{"formula": "gas-phase DEA reaction AlHCl + e⁻ → AlCl⁻ + H", "xc": "CCSD(T)//ωB97X-D3(BJ)", "remark": "not checked against measurements", "0 K thermochemical limit for the reaction [eV]": 1.34}
{"formula": "bond scission of adsorbed CH₃C(C)C(CH)CH₃ that gives CH₃C(C)C(C)CH₃* and H* on ruthenium (0001)", "xc": "rev-vdW-DF2", "C-H bond length in the transition state (breaking bond) [angstrom]": 1.59, "ν‡ (magnitude of the imaginary frequency, fixed slab) [cm⁻¹]": 814, "net Bader charge of the adsorbate at the transition state [e]": -0.90, "ZPE difference between transition state and initial state [eV]": -0.11}
{"formula": "Si", "case": "substitutional Zn dopant, -2 charge state, 1 × 10²⁰ defects per cm³, at 300 K within the relaxation time approximation, excluding scattering by free carriers", "xc": "r²SCAN + T-matrix and Boltzmann transport", "remark": "this method missed its lab check on dopants that give free carriers", "upper cutoff frequency for 50% of the cumulative phonon thermal conductivity [THz]": 1.6, "Λ_ph at 50% cumulative κ_ph [nm]": 1500}
{"formula": "gallium arsenide GaAs", "sg": "F4̄3m, cubic", "case": "Ge substituting for As at the (110) antiphase boundary, after a lateral shift from the ideal structure, charge state -1", "xc": "r²SCAN (VASP)", "Bader charge of Ge at the site nearest the fault plane [e]": -0.1, "closest germanium–gallium contact at the position nearest the plane of the fault [angstrom]": 2.415, "off-site shift Δr(Ge) at the site closest to the fault [angstrom]": 0.01, "Bader charge of Ge far from the fault [e]": -0.4, "minimum Ge–Ga distance far from the fault plane [angstrom]": 2.396, "distance of the Ge atom from its ideal site in the bulk-like region far from the fault [angstrom]": 0.01}
{"formula": "InGaZnO₄ in the amorphous phase", "case": "O atom (bonded to 2 In and 2 Ga; 3.22 Å from the defect) at interstitial H (charge +1; as a hydroxyl; nearest metals Zn at 2.2 Å, In at 2.6 Å, Ga at 2.7 Å, In at 2.8 Å and Ga at 2.9 Å)", "xc": "r2SCAN", "remark": "not checked against measurements; a learned potential made the glass; without the cell's charged background, about 0.2 eV higher per unit of positive charge; with the core hole its sign may differ", "O 1s XPS binding energy shift (initial-state approximation) referenced to the mean of all O sites in the defect-free film [eV]": 0.16, "change in the atom's initial-state O 1s binding energy on introducing the defect [eV]": 0.26}
{"formula": "the fcc Ir(111) / B20 CoSi(001) junction", "case": "listed from the bottom up, matched at 15:5 surface cells, strained by up to 1%, each crystal's close-packed rows turned from the last one's by 3°", "xc": "LDA + Landauer transport", "remark": "the same calculation in r2SCAN missed its lab check on sharp joins of pure metals; an idealized interface; sensitive to the cell, as the crystal has few channels; its magnetic state is unsure", "AR_↑ [fΩ m²]": 32.2, "spin-down channel area-specific resistance [fΩ m²]": 32.3}
{"formula": "the gas-phase dissociative electron attachment e⁻ + CuH(dmap) → CuH + dmap⁻", "case": "dmap: 1-dimethylamino-2-propoxo", "xc": "r²SCAN-D4//ωB97X-D3(BJ)", "remark": "not checked against measurements", "0 K thermochemical limit for the reaction [eV]": 1.21}
{"formula": "OCH₃ on the bare copper (111) surface", "case": "adsorbed without dissociation, 1.14/nm²", "xc": "r²SCAN+rVV10", "Q_Bader(adsorbate), net [e]": -0.59, "adsorption-induced work function change [eV]": -0.51, "absolute net spin population of the adsorbate from Hirshfeld analysis [Bohr magnetons]": 0.00}
{"formula": "O at the Σ3 (112)[1-10] symmetric tilt grain boundary in fcc Rh", "case": "one solute atom per 0.71 nm²", "xc": "r2SCAN", "remark": "not checked against measurements", "free-surface segregation energy from an interstitial site in bulk Rh (negative if bound), solute left where the cleavage finds it [eV]": -3.05}
{"formula": "HfO₂(1̄11) (monoclinic, hydroxylated, 2.3 terminal OH nm⁻² + 2.3 bridging OH nm⁻²)", "case": "O atom (bonded to C and Si) of intact adsorbed SiPh(OMe)3, surface coverage 0.76 nm⁻²", "xc": "r²SCAN ΔSCF on r²SCAN+rVV10 geometries", "remark": "its lab check passed, but had no case like this", "BE(O 1s) relative to E_vac of the surface prior to adsorption (single-line experimental calibration) [eV]": 536.49, "oxygen 1s core-electron binding energy shift (ΔCEBE) from the same level in the substrate [eV]": 1.29, "initial-state contribution to the substrate-referenced oxygen 1s binding-energy shift [eV]": -0.20, "relaxation contribution to the O 1s chemical shift with respect to the substrate peak [eV]": 1.49}
{"formula": "anatase (TiO₂)", "case": "Cu-for-Ti substitution, most stable configuration of each charge state", "xc": "r2SCAN", "remark": "the supercell may bias an open shell's anisotropy; not checked against measurements", "dE_f/dε_∥ ((001) biaxial strain, tension positive, charge state -1, E_F = E_VBM) [meV/%]": -60, "∂E_form/∂ε for [100] uniaxial loading with free lateral relaxation, tensile strain positive, charge -1, Fermi energy at the VBM [meV/%]": -24}
{"formula": "quartz (SiO₂)", "sg": "P3₂21, trigonal", "case": "interstitial Cu, total magnetization (μB): 0 for q = +1, 1 for q = 0", "xc": "HSE06", "remark": "one charge is never the lowest (negative U)", "(0/+) thermodynamic transition level above the valence band edge [eV]": 6.50, "(0/+) thermodynamic transition level below the conduction band edge [eV]": 1.32}
{"formula": "zinc-blende InP", "sg": "F-43m", "case": "Sb on P's site, neutral", "xc": "r2SCAN", "Sb displacement from the ideal lattice site [angstrom]": 0.00}
{"formula": "intermetallic Lu₂NiSn₆", "sg": "Cmmm, orthorhombic", "case": "after r2SCAN structural relaxation, unit cell with a < c < b", "xc": "PBEsol + Boltzmann transport with a constant mean free path", "remark": "the same calculation in r2SCAN missed its lab check; so anisotropic that a polycrystal's value can lie far from the mean", "Hall carrier density at 295 K from the absolute value of the average Hall coefficient [×10²² cm⁻³]": 1.77, "μ_Hall/ℓ (T = 295 K, MFP ℓ in nm) [cm²/(V s)]": 1.95}
{"formula": "cobalt silicide CoSi", "sg": "P2₁3, cubic", "case": "Zr-for-Si substitution", "xc": "RPBE", "remark": "not checked against measurements", "formation energy relative to the most stable Zr site in the extreme Co-rich limit, where a native defect has zero formation energy [eV]": 0.00, "formation energy relative to the most stable Zr site in the extreme Si-rich limit, where a native defect has zero formation energy [eV]": 0.00, "defect formation energy relative to the lowest-energy Zr site, with chemical potentials halfway between their extremes [eV]": 0.00}
{"formula": "organosilicate glass (SiCOH) with one methyl group to each Si (modelled as Si22C22O33H66)", "case": "reaction Si-O + NH3 → Si-NH2 + H-O of one molecule with one Si-O bond, at one 1.63 Å bond picked as typical, with the attacked Si bonded to 3 O and 1 C, and the leaving O to 2 Si at an angle of 133° to the bond", "xc": "r²SCAN on r²SCAN+rVV10 geometries", "remark": "not checked against measurements; the glass is a bond-switching model", "energy of the pre-reaction complex relative to the gas-phase molecule and the bare glass [eV]": 0.05}
{"formula": "amorphous Si3N4 with 4.3 NH2 and 4.3 NH per nm²", "case": "inhibitor layer of octylphosphonic acid (bound by OctPO3H2 + NH2* → PC8H18O3* + NH3), 1.16 nm² cell", "xc": "rev-vdW-DF2//r²SCAN+rVV10", "remark": "r2SCAN+rVV10 missed its lab check on layers' densities and losses; one patch of a glass that a learned potential made; the slab has a lower form", "maximum coverage before sites run out or added molecules gain over 1.0 eV less than the first [molecules per nm²]": 4.3}
{"formula": "indium gallium oxide (amorphous, 1 In per 1 Ga)", "case": "O atom (bonded to 3 In and 1 Ga at 2.12 to 2.27 Å), quenched sample no. 2, free of defects", "xc": "r²SCAN with semicore states", "remark": "such values missed their lab check; a learned potential made the glass", "¹⁷O quadrupolar coupling constant C_Q [MHz]": -2.42}
{"formula": "clean (110) surface of molybdenum", "case": "surface Mo atom (bonded to 10 Mo, and to 2 C and Ru of the adsorbate; level with the adsorbate-free surface's top heavy atom) beside reacted tricarbonyl(2,3-dimethylbutadiene)ruthenium (split into C8H10O2Ru (on Mo) and CO (on Mo)), surface coverage 0.89 nm⁻²", "xc": "PBEsol ΔSCF on r²SCAN+rVV10 geometries", "remark": "its lab check passed, but had no case like this; other products may be lower", "Mo 3d5/2 binding energy (referenced to the Fermi level, calibrated to one measured line) [eV]": 227.77, "molybdenum 3d5/2 core-electron binding energy shift (ΔCEBE) from the same level in the substrate [eV]": -0.13}
{"formula": "isolated neutral Ti–Cs atom pair", "case": "energies in the center-of-mass system, collision at zero impact parameter, lowest state found", "xc": "scalar-relativistic Hartree-Fock", "remark": "not checked against measurements", "distance of closest approach at 3000 eV [angstrom]": 0.4328}
{"formula": "C at the coincidence interface of Rh(111) with two sheets of graphene", "case": "one solute atom per 0.81 nm², matched at 13:16 surface cells, rotated by 13.9°, graphene strained by -1.6% and -1.6%", "xc": "rev-vdW-DF2", "remark": "not checked against measurements; an idealized interface, with no sites tried inside the graphene", "E_seg at the most stable segregation site, relative to an interstitial site in bulk Rh (negative if bound) [eV]": -0.41}
{"formula": "Mg3FeAl9Si5", "sg": "P-62m", "case": "r2SCAN structure", "xc": "r²SCAN + Boltzmann transport with a constant mean free path", "remark": "this method missed its lab check", "Hall carrier density at 295 K from the absolute value of the average Hall coefficient [×10²² cm⁻³]": 2.72, "μ_Hall/ℓ (T = 295 K, MFP ℓ in nm) [cm²/(V s)]": 0.770}
{"formula": "single Cu atom on bicrystalline freestanding monolayer h-BN, 21.8° tilt boundary, 5-7 ring structure with N-N bonds", "case": "adsorption minimum, atom coming from beneath the sheet", "xc": "r²SCAN+rVV10", "remark": "this method missed its lab check", "height above the mid-plane of the sheet [angstrom]": -1.85}
{"formula": "acidic hydrolysis of [BF₃-F]⁻ at the B-F bond by H₃O⁺(aq)", "case": "adduct-free direct pathway, 1 M etchant, 3 added explicit waters", "xc": "DLPNO-CCSD(T)/CBS//B3LYP-D4 plus ωB97M-V/SMD solvation", "remark": "this method missed its lab check", "Gibbs free energy of activation ΔG‡ at 25 °C for the greatest climb from the reactants or any previously reached minimum [kJ/mol]": 117.6, "decadic logarithm of the Eyring–Polanyi rate per bond in s⁻¹ at 25 °C with etchant at 1 mol dm⁻³": -7.8}